{"compound": "K₂ZnGeO₄", "space_group": "I4̄", "system": "lattice fixed to that of K₂CdGeO₄", "method": "r2SCAN+D3(BJ)", "lowest optical-branch frequency at the BZ center (negative for an imaginary mode) [cm⁻¹]": 83.74, "average ε∞": 2.937, "isotropically averaged refractive index n(λ → ∞)": 1.714, "optical anisotropy Δn (ne − no)": -0.036}
{"compound": "Pd₃In", "space_group": "Pm3̄m", "system": "(111) in-plane biaxial strain of +0.75%", "method": "HSE06", "lowest optical-branch frequency at the BZ center (negative for an imaginary mode) [cm⁻¹]": 114.3}
{"compound": "L12 FePt3", "space_group": "Pm-3m", "system": "-0.8% biaxial strain in the (001) plane", "method": "PET-OMat-S (machine-learned potential)", "remark": "not the ground state", "lowest optical-branch frequency at the BZ center (negative for an imaginary mode) [cm⁻¹]": 101.7}
{"compound": "KAgC2", "space_group": "P4/mmm", "system": "-2.25% biaxial strain in the (110) plane, other dimensions held", "method": "r2SCAN", "lowest optical-branch frequency at the BZ center (negative for an imaginary mode) [cm⁻¹]": 64.81}
{"compound": "HfTiCu", "space_group": "P4/nmm", "method": "PBEsol", "lowest optical-branch frequency at the BZ center (negative for an imaginary mode) [cm⁻¹]": 77.58}
{"compound": "Cs₂KMoF₆", "space_group": "Fm3̄m", "method": "CHGNet 0.3.0 (machine-learned potential)", "lowest optical-branch frequency at the BZ center (negative for an imaginary mode) [cm⁻¹]": -46.17}
{"compound": "HgTe", "space_group": "P3221", "method": "PBEsol", "lowest optical-branch frequency at the BZ center (negative for an imaginary mode) [cm⁻¹]": 21.95}
{"compound": "In₂Al₄AsSb₅", "space_group": "P3m1", "system": "lattice fixed to that of Ga₂Al₄AsSb₅", "method": "r2SCAN", "lowest optical-branch frequency at the BZ center (negative for an imaginary mode) [cm⁻¹]": 24.39}
{"compound": "Pb3Sb2S4Te2", "space_group": "R-3m", "method": "LDA", "lowest optical-branch frequency at the BZ center (negative for an imaginary mode) [cm⁻¹]": 25.88}
{"compound": "BaPtCd3", "space_group": "I4mm", "method": "r2SCAN", "lowest optical-branch frequency at the BZ center (negative for an imaginary mode) [cm⁻¹]": 53.67}
{"compound": "Ti₃Si₄C₇", "space_group": "R3m", "system": "(101̄0) in-plane biaxial strain of +1%", "method": "PBEsol", "lowest optical-branch frequency at the BZ center (negative for an imaginary mode) [cm⁻¹]": 39.00}
{"compound": "Pb₃Sn₂SeTe₄", "space_group": "I4mm", "system": "under an applied pressure of 6 GPa", "method": "r2SCAN", "lowest optical-branch frequency at the BZ center (negative for an imaginary mode) [cm⁻¹]": 19.41}
{"compound": "ZnTl₂SnSb₄", "space_group": "I4̄2m", "method": "PBEsol", "lowest optical-branch frequency at the BZ center (negative for an imaginary mode) [cm⁻¹]": 27.87}
{"compound": "SrLi₂GeS₂Se₂", "space_group": "C2", "system": "(001) in-plane biaxial strain of -1%", "method": "PBEsol", "lowest optical-branch frequency at the BZ center (negative for an imaginary mode) [cm⁻¹]": 81.06, "average ε∞": 5.730, "isotropically averaged refractive index n(λ → ∞)": 2.394}
{"compound": "α-TiPd", "method": "PET-MAD-S 1.6 (machine-learned potential)", "lowest optical-branch frequency at the BZ center (negative for an imaginary mode) [cm⁻¹]": 86.47}
{"compound": "NaOsF₆", "space_group": "R3̄", "method": "SevenNet-0 (machine-learned potential)", "lowest optical-branch frequency at the BZ center (negative for an imaginary mode) [cm⁻¹]": -65.31}
{"compound": "Sc₂MnAuC", "space_group": "P4/mmm", "method": "HSE06", "remark": "not the ground state", "lowest optical-branch frequency at the BZ center (negative for an imaginary mode) [cm⁻¹]": 80.50}
{"compound": "Ba₂V₂Se₂OF₂", "space_group": "I4/mmm", "system": "under uniaxial strain of +1.5% in the [100] direction", "method": "PBEsol", "remark": "not the ground state; doubtful", "lowest optical-branch frequency at the BZ center (negative for an imaginary mode) [cm⁻¹]": -102.8}
{"compound": "CdHg2SeTe2", "space_group": "I-4m2", "method": "Stillinger-Weber (force field)", "lowest optical-branch frequency at the BZ center (negative for an imaginary mode) [cm⁻¹]": 50.53}
{"compound": "NiAs-type SnCu", "system": "(101̄0) in-plane biaxial strain of +1.2%", "method": "r2SCAN", "lowest optical-branch frequency at the BZ center (negative for an imaginary mode) [cm⁻¹]": 105.9}
{"compound": "Sb4Te4SeS", "space_group": "P2/m", "method": "rVV10", "lowest optical-branch frequency at the BZ center (negative for an imaginary mode) [cm⁻¹]": 40.46}
{"compound": "Sr2TiRuO6", "space_group": "I4/m", "system": "at 20 GPa", "method": "r2SCAN", "lowest optical-branch frequency at the BZ center (negative for an imaginary mode) [cm⁻¹]": 64.91}
{"compound": "In2Al2P3As", "space_group": "P-4m2", "method": "HSE06", "lowest optical-branch frequency at the BZ center (negative for an imaginary mode) [cm⁻¹]": 55.75}
{"compound": "Hf₂ZrMoC₄", "space_group": "Pmmm", "method": "PBEsol", "lowest optical-branch frequency at the BZ center (negative for an imaginary mode) [cm⁻¹]": 123.2}
{"compound": "BaSrCaAs₂", "space_group": "Cmc2₁", "method": "PET-OMAD-S+D3(BJ) (machine-learned potential)", "remark": "doubtful: it relaxed to a cell whose proportions differ from the given one's by over 8%", "lowest optical-branch frequency at the BZ center (negative for an imaginary mode) [cm⁻¹]": 42.09, "direction-averaged lattice contribution to the thermal conductivity at 300 K [W m-1 K-1]": 0.867, "κl,avg (300 K, no isotope scattering) [W m-1 K-1]": 0.871}
{"compound": "HfZrSe2Te2", "space_group": "P-3m1", "method": "optB88-vdW", "lowest optical-branch frequency at the BZ center (negative for an imaginary mode) [cm⁻¹]": 17.86}
{"compound": "MgSnN₂", "space_group": "Cm", "method": "PBEsol", "lowest optical-branch frequency at the BZ center (negative for an imaginary mode) [cm⁻¹]": 101.2}
{"compound": "CsGeO6I", "space_group": "P312", "system": "on the lattice of RbGeO6I", "method": "PBEsol+D3(BJ)", "lowest optical-branch frequency at the BZ center (negative for an imaginary mode) [cm⁻¹]": 80.69, "average ε∞": 3.344, "isotropically averaged refractive index n(λ → ∞)": 1.829, "optical anisotropy Δn (ne − no)": -0.190}
{"compound": "SnGe₄O₉", "space_group": "C2", "method": "PBEsol", "lowest optical-branch frequency at the BZ center (negative for an imaginary mode) [cm⁻¹]": 48.48, "average ε∞": 4.154, "isotropically averaged refractive index n(λ → ∞)": 2.038}
{"compound": "MgPt₅", "space_group": "Cmmm", "system": "under uniaxial strain of +1.5% in the [100] direction", "method": "HSE06", "lowest optical-branch frequency at the BZ center (negative for an imaginary mode) [cm⁻¹]": 88.73}
{"compound": "HfSeH₂", "space_group": "Pmn2₁", "system": "under uniaxial strain of +1% in the [100] direction", "method": "PET-OMAD-S (machine-learned potential)", "lowest optical-branch frequency at the BZ center (negative for an imaginary mode) [cm⁻¹]": 98.06}
{"compound": "NbCo₂Cu", "space_group": "Fm3̄m", "system": "(001) in-plane biaxial strain of +1.5%", "method": "HSE06", "lowest optical-branch frequency at the BZ center (negative for an imaginary mode) [cm⁻¹]": 201.5}